Simulation summary

crystal, space group, theory, result
potassium thallium vanadium telluride K2TlVTe4, I-42m, r2SCAN+rVV10, per-atom electron population of the occupied K(3p) states 6.0; DOS-weighted average of E − E_VBM over occupied K 3p states -13.87 eV; per-atom electron population of the occupied Tl(6s) states 1.8; DOS-weighted average of E − E_VBM over occupied Tl 6s states -4.61 eV; per-atom electron population of the occupied Tl(6p) states 1.3; per-atom electron population of the occupied V(3d) states 3.8
intermetallic Ti3Fe2Ga3, P-62m, r²SCAN, per-atom electron population of the occupied Ga(4p) states 2.4; centroid of the occupied Ga 4p PDOS (E_F = 0) -3.25 eV
intermetallic Pt2CuZn6, C2/m, r²SCAN, per-atom electron population of the occupied Pt(5d) states 9.4; centroid of the occupied Pt 5d PDOS (E_F = 0) -3.69 eV; per-atom electron population of the occupied Cu(3d) states 9.8; centroid of the occupied Cu 3d PDOS (E_F = 0) -3.13 eV; per-atom electron population of the occupied Zn(3d) states 10; centroid of the occupied Zn 3d PDOS (E_F = 0) -7.78 eV
rubidium barium neptunium oxide RbBaNpO4, I4mm, r2SCAN+U, per-atom electron population of the occupied Np(5f) states 3.7; DOS-weighted average of E − E_VBM over occupied Np 5f states -1.63 eV; per-atom electron population of the occupied O(2p) states 4.8; DOS-weighted average of E − E_VBM over occupied O 2p states -2.93 eV
intermetallic La3Ni8Al, R3m, r²SCAN, per-atom electron population of the occupied La(5d) states 2.7; centroid of the occupied La 5d PDOS (E_F = 0) -2.96 eV; per-atom electron population of the occupied La(4f) states 0.3; centroid of the occupied La 4f PDOS (E_F = 0) -1.93 eV; per-atom electron population of the occupied Ni(3d) states 8.8; centroid of the occupied Ni 3d PDOS (E_F = 0) -1.92 eV
intermetallic Sc2Cu2Sn, Cmmm, r²SCAN, per-atom electron population of the occupied Sn(5p) states 3.3; centroid of the occupied Sn 5p PDOS (E_F = 0) -2.89 eV
ErP2Se6Tl, P21, r2SCAN+rVV10, per-atom electron population of the occupied Tl(6s) states 1.9; DOS-weighted average of E − E_VBM over occupied Tl 6s states -4.10 eV; per-atom electron population of the occupied Tl(6p) states 1.0; per-atom electron population of the occupied Er(5d) states 1.8; per-atom electron population of the occupied P(3p) states 3.0; per-atom electron population of the occupied Se(4p) states 4.4
manganese iron cobalt phosphide Mn2FeCoP2, Pmc21, r²SCAN, per-atom electron population of the occupied P(3p) states 3.9; centroid of the occupied P 3p PDOS (E_F = 0) -5.68 eV
C17H13F4NO, P-1, r2SCAN+rVV10, per-atom electron population of the occupied C(2p) states 2.7; DOS-weighted average of E − E_VBM over occupied C 2p states -5.27 eV; per-atom electron population of the occupied H(1s) states 0.7; DOS-weighted average of E − E_VBM over occupied H 1s states -5.80 eV; per-atom electron population of the occupied O(2p) states 4.3; DOS-weighted average of E − E_VBM over occupied O 2p states -5.00 eV
intermetallic Mn3Ru4Ga, Pmmm, r²SCAN, per-atom electron population of the occupied Ga(4p) states 2.3; centroid of the occupied Ga 4p PDOS (E_F = 0) -3.71 eV
silver indium tin selenide AgInSnSe3, Cmcm, r2SCAN+rVV10, per-atom electron population of the occupied Ag(4d) states 9.8; DOS-weighted average of E − E_VBM over occupied Ag 4d states -4.31 eV; per-atom electron population of the occupied In(5s) states 1.0; DOS-weighted average of E − E_VBM over occupied In 5s states -6.23 eV; per-atom electron population of the occupied In(5p) states 1.6; per-atom electron population of the occupied Sn(5s) states 1.8
NaCm(SO4)2, P-1, r²SCAN, per-atom electron population of the occupied O(2p) states 4.8; DOS-weighted average of E − E_VBM over occupied O 2p states -3.08 eV
lanthanum rhodium zinc boride LaRh2Zn2B, P4/mmm, r²SCAN, per-atom electron population of the occupied Zn(3d) states 9.9; centroid of the occupied Zn 3d PDOS (E_F = 0) -7.30 eV; per-atom electron population of the occupied B(2p) states 2.4; centroid of the occupied B 2p PDOS (E_F = 0) -3.93 eV
C2Si2U3, I4/mmm, r²SCAN, per-atom electron population of the occupied U(6d) states 2.6; centroid of the occupied U 6d PDOS (E_F = 0) -3.51 eV; per-atom electron population of the occupied U(5f) states 2.9; centroid of the occupied U 5f PDOS (E_F = 0) -0.93 eV; per-atom electron population of the occupied Si(3p) states 2.3; centroid of the occupied Si 3p PDOS (E_F = 0) -3.14 eV
HfAg9, C2/m, r²SCAN, per-atom electron population of the occupied Hf(5d) states 3.2; centroid of the occupied Hf 5d PDOS (E_F = 0) -2.52 eV; per-atom electron population of the occupied Ag(4d) states 9.8; centroid of the occupied Ag 4d PDOS (E_F = 0) -4.96 eV
intermetallic Sr2IrZn3Sn4, P-4m2, r²SCAN, per-atom electron population of the occupied Ir(5d) states 8.4; centroid of the occupied Ir 5d PDOS (E_F = 0) -2.19 eV; per-atom electron population of the occupied Zn(3d) states 10; centroid of the occupied Zn 3d PDOS (E_F = 0) -7.82 eV; per-atom electron population of the occupied Sn(5s) states 1.6; centroid of the occupied Sn 5s PDOS (E_F = 0) -7.64 eV
rubidium silver calcium iodide Rb2AgCaI5, Cmc21, r2SCAN+rVV10, per-atom electron population of the occupied Rb(4p) states 6.0; DOS-weighted average of E − E_VBM over occupied Rb 4p states -10.26 eV; per-atom electron population of the occupied Ag(4d) states 9.9; DOS-weighted average of E − E_VBM over occupied Ag 4d states -2.73 eV; per-atom electron population of the occupied I(5p) states 5.7; DOS-weighted average of E − E_VBM over occupied I 5p states -1.75 eV
intermetallic Sc4PtCu2Ag, R-3m, r²SCAN, per-atom electron population of the occupied Ag(4d) states 9.7; centroid of the occupied Ag 4d PDOS (E_F = 0) -5.54 eV
C3H8AgN5S3, C2/c, r2SCAN+rVV10, per-atom electron population of the occupied H(1s) states 0.5; DOS-weighted average of E − E_VBM over occupied H 1s states -8.41 eV; per-atom electron population of the occupied S(3p) states 4.4; DOS-weighted average of E − E_VBM over occupied S 3p states -2.23 eV
intermetallic Sc3Mg2Rh, Cmmm, r²SCAN, per-atom electron population of the occupied Sc(3d) states 2.0; centroid of the occupied Sc 3d PDOS (E_F = 0) -1.61 eV; per-atom electron population of the occupied Rh(4d) states 8.4; centroid of the occupied Rh 4d PDOS (E_F = 0) -2.88 eV
strontium cadmium rhodium oxide Sr2CdRhO6, P21/c, r²SCAN, per-atom electron population of the occupied Cd(4d) states 9.9; DOS-weighted average of E − E_VBM over occupied Cd 4d states -6.60 eV; per-atom electron population of the occupied Rh(4d) states 6.4; DOS-weighted average of E − E_VBM over occupied Rh 4d states -4.57 eV; per-atom electron population of the occupied O(2p) states 5.1; DOS-weighted average of E − E_VBM over occupied O 2p states -1.91 eV
Br2FIn, Immm, r2SCAN+rVV10, per-atom electron population of the occupied In(5s) states 0.7; DOS-weighted average of E − E_VBM over occupied In 5s states -5.33 eV; per-atom electron population of the occupied In(5p) states 0.8; DOS-weighted average of E − E_VBM over occupied In 5p states -2.66 eV; per-atom electron population of the occupied Br(4p) states 5.3; DOS-weighted average of E − E_VBM over occupied Br 4p states -1.23 eV
chromium iridium silicide Cr5Ir6Si, Immm, r²SCAN, per-atom electron population of the occupied Cr(3d) states 4.9; centroid of the occupied Cr 3d PDOS (E_F = 0) -2.21 eV; per-atom electron population of the occupied Ir(5d) states 8.0; centroid of the occupied Ir 5d PDOS (E_F = 0) -3.41 eV; per-atom electron population of the occupied Si(3p) states 2.9; centroid of the occupied Si 3p PDOS (E_F = 0) -5.29 eV
beta-Al9Cr3Si, -, r²SCAN, per-atom electron population of the occupied Cr(3d) states 5.5; centroid of the occupied Cr 3d PDOS (E_F = 0) -1.98 eV; per-atom electron population of the occupied Al(3p) states 2.1; centroid of the occupied Al 3p PDOS (E_F = 0) -4.17 eV; per-atom electron population of the occupied Si(3p) states 2.8; centroid of the occupied Si 3p PDOS (E_F = 0) -4.69 eV
hafnium iron antimonide HfFeSb, P-62m, r²SCAN, per-atom electron population of the occupied Sb(5p) states 3.7; centroid of the occupied Sb 5p PDOS (E_F = 0) -4.72 eV
yttrium gallium germanide Y5Ga2Ge, I4/mcm, r²SCAN, per-atom electron population of the occupied Ge(4s) states 1.4; centroid of the occupied Ge 4s PDOS (E_F = 0) -8.46 eV; per-atom electron population of the occupied Ge(4p) states 3.3; centroid of the occupied Ge 4p PDOS (E_F = 0) -2.26 eV
Pd14CuAg, Amm2, r²SCAN, per-atom electron population of the occupied Pd(4d) states 9.3; centroid of the occupied Pd 4d PDOS (E_F = 0) -2.50 eV; per-atom electron population of the occupied Cu(3d) states 9.8; centroid of the occupied Cu 3d PDOS (E_F = 0) -1.82 eV; per-atom electron population of the occupied Ag(4d) states 9.8; centroid of the occupied Ag 4d PDOS (E_F = 0) -4.29 eV
Na3Bi(AsO4)(BO3), P21/m, r²SCAN, per-atom electron population of the occupied Bi(6s) states 1.8; DOS-weighted average of E − E_VBM over occupied Bi 6s states -8.02 eV; per-atom electron population of the occupied Bi(6p) states 1.3; DOS-weighted average of E − E_VBM over occupied Bi 6p states -3.76 eV; per-atom electron population of the occupied B(2p) states 1.1; DOS-weighted average of E − E_VBM over occupied B 2p states -3.75 eV
strontium antimonide Sr2Sb, I4/mmm, r2SCAN+rVV10, per-atom electron population of the occupied Sb(5s) states 1.8; centroid of the occupied Sb 5s PDOS (E_F = 0) -9.26 eV; per-atom electron population of the occupied Sb(5p) states 5.0; centroid of the occupied Sb 5p PDOS (E_F = 0) -2.42 eV
intermetallic Ni5Pt7, Pmmm, r²SCAN, per-atom electron population of the occupied Ni(3d) states 8.7; centroid of the occupied Ni 3d PDOS (E_F = 0) -2.20 eV; per-atom electron population of the occupied Pt(5d) states 9.0; centroid of the occupied Pt 5d PDOS (E_F = 0) -3.72 eV
CoMn4O8, R-3m, r2SCAN+U, per-atom electron population of the occupied Co(3d) states 7.2; DOS-weighted average of E − E_VBM over occupied Co 3d states -2.61 eV; per-atom electron population of the occupied Mn(3d) states 4.9; DOS-weighted average of E − E_VBM over occupied Mn 3d states -4.22 eV; per-atom electron population of the occupied O(2p) states 5.0; DOS-weighted average of E − E_VBM over occupied O 2p states -3.90 eV
FeGa2Ir2NiTi2, P-4m2, r²SCAN, per-atom electron population of the occupied Ir(5d) states 8.0; centroid of the occupied Ir 5d PDOS (E_F = 0) -3.56 eV; per-atom electron population of the occupied Ga(4s) states 1.2; centroid of the occupied Ga 4s PDOS (E_F = 0) -7.97 eV; per-atom electron population of the occupied Ga(4p) states 2.6; centroid of the occupied Ga 4p PDOS (E_F = 0) -4.13 eV